DFT results

| crystal | system | functional | spin-up minus spin-down electron count in the atom's Voronoi cell [electrons] |
|---|---|---|---|
| diamond cubic silicon | F in an interstitial position next to the vacancy, charge 0, spin 1/2, about Cs symmetry, nucleus: Si with 4 Si at 2.35 to 2.36 Å, 3.72 Å from the atom with the most spin | r2SCAN on HSE06 geometries | 0.039 |